Computed values

ordered Hf3Te1.5Se0.5 (Amm2) | r2SCAN+rVV10 (remark: doubtful: it includes the strain energy of another functional's geometry) | Hf3Te2–Hf3Se2 mixing energy (I4/mmm endmembers as reference): 8.972 meV/atom
Hf6TeSe3 (Amm2) | HSE12s (remark: doubtful: it includes the strain energy of another functional's geometry) | Hf3Te2–Hf3Se2 mixing energy (I4/mmm endmembers as reference): 5.969 meV/atom
Hf3TeSe (Cmcm) | optB88-vdW (remark: doubtful: it includes the strain energy of another functional's geometry) | Hf3Te2–Hf3Se2 mixing energy (I4/mmm endmembers as reference): 3.926 meV/atom